DFT results

Crystal; Space group; Functional; V/N [A^3/atom]
trigonal AgB2LiSi2; P-3m1; GGA-PBE; 13.6
CdHgSe2; P-4m2; vdW-DF-cx; 29.0